Calculations on tetragonal ordered In0.5Ga0.5Te in I4cm, tetragonal with PET-MAD-S 1.6 (machine-learned potential) yield a total energy with respect to the I222 structure of -55.80 meV/atom.